First-principles data

Formula, Symmetry, System, Functional, Result
tetragonal PdNb₈, "I4/mmm, No. 139", "neutral N interstitial defect, 27 atoms per supercell", r2SCAN, max. displacement of host atoms 0.429 Å
SrCuBiS3, P21/m, "(010) surface, 3.9 Å film", PBEsol+D3(BJ), calculated smallest direct gap 1.736 eV
tetragonal RhLaSiN, "P4/nmm, No. 129", "(100) surface, t_film = 5.9 Å", HSE06, density of states within about 0.2 eV of the Fermi energy 0.477 states/eV per atom
Sr3Ta2TiO9, P-3m1, "neutral Sr vacancy (site 1 of 2), 45-atom cell", r2SCAN, density of states within about 0.4 eV of the Fermi energy 0.211 states/eV per atom